Task: estimate the PBEsol result for Pb2Sn2HgS5 (No. 8) (Cm atomic arrangement with 62% mixed pairs).
Answer: relative energy vs. the Cm ordering with 14% heteroatomic pairs 0.008 meV per atom